Task: estimate the PBE+U result for ordered CuInS₀.₅Te₀.₅Se (space group #5) (remark: doubtful: it includes the strain energy of another functional's geometry).
Answer: energy relative to the composition-weighted average of Cu₂In₂SSe₃ and Cu₂In₂STe₃ in their C2 forms 4.706 meV/atom

Task: estimate the PBE+U result for ordered CuInS₀.₅TeSe₀.₅ (space group #1) (remark: doubtful: it includes the strain energy of another functional's geometry).
Answer: energy relative to the composition-weighted average of Cu₂In₂SSe₃ and Cu₂In₂STe₃ in their C2 forms 3.258 meV/atom